Calculated properties

Q: What does r2SCAN+rVV10 give for a film of NiAl(110) on YB$_2$(10−11) (aluminium diboride type)?
A: The work of separation is 2.62 J/m², the work of adhesion (at most twice the metal's surface energy) is 2.62 J/m², the contact angle is 72 degrees and the spacing is 1.81 Å.

Q: What does r2SCAN+rVV10 give for I4/mcm TlInTe2(100) on P21/c La2Si2O7(100)?
A: The work of separation is 0.32 J/m², the shortest distance across is 2.51 Å and the interface dipole is 1.29 eV.

Q: What does r2SCAN+rVV10 give for MgAg(110)/PtSe$_2$(0001)?
A: The work of separation is 1.00 J/m², the shortest distance across is 2.62 Å and the contact potential is -0.75 eV.

Q: What does r2SCAN+rVV10 give for TiGe$_2$(010)/WN(0001)?
A: The work of separation is 4.74 J/m², the shortest distance across is 2.53 Å and the contact potential is -0.59 eV.

Q: What does r2SCAN+rVV10 give for InAs(110)/ScNbO$_4$(110)?
A: The work of separation is 0.47 J/m², the shortest distance across is 2.10 Å and the interface dipole is 0.52 eV.

Q: What does r2SCAN+rVV10 give for R-3m RbErO2(0001) on Pnma LaYO3(110)?
A: The work of separation is 0.43 J/m², the shortest distance across is 2.75 Å and the interface dipole is -1.18 eV.

Task: estimate the r2SCAN+rVV10 result for InGaO$_3$(0001)/ScAl$_3$N$_4$(010) [wurtzite (11-20)].
Answer: work of separation 2.72 J/m², shortest distance across 1.72 Å and interface dipole 0.13 eV

Q: What does r2SCAN+rVV10 give for a film of Sn(100) on NiSi$_2$(110) (fluorite type)?
A: The work of separation is 1.34 J/m², the work of adhesion (at most twice the metal's surface energy) is 1.19 J/m², the contact angle is 0 degrees and the spacing is 2.57 Å.